Calculated properties

When the initial uptake of methoxo(methyl)bis(methylcyclopentadienyl)hafnium after the inhibitor aniline (100 Pa; a layer with a one-molecule gap in each cell wherever it stays) on clean Cu(111) vs. amorphous SiO2 with 4.1 OH/nm² (precursor pressure of 10 Pa) is calculated with transition-state theory on r²SCAN+rVV10 (no better than guessing on published processes) (remark: this method missed its lab check on sticking probabilities; first steps on ideal surfaces, not a film's selectivity; one patch of a glass that a learned potential made; the limits are for a further step that takes 1 s or no time; the reference surface relaxed to a lower form; the slab has a lower form; this approach missed its lab check on selectivity; uptake on Cu(111) is rough), the lower bound on the base-10 logarithm of the uptake rate on Cu(111) relative to SiO2 at 150 °C is -36.2, the lower bound on the base-10 logarithm of the uptake rate on Cu(111) relative to SiO2 at 250 °C is -32.2, the lower bound on the base-10 logarithm of the uptake rate on Cu(111) relative to SiO2 at 350 °C is -4.3, the maximum log10 ratio of uptake rates, Cu(111) over SiO2, at 150 °C (upper bound) is -23.8, the maximum log10 ratio of uptake rates, Cu(111) over SiO2, at 250 °C (upper bound) is -19.9 and the maximum log10 ratio of uptake rates, Cu(111) over SiO2, at 350 °C (upper bound) is 0.0.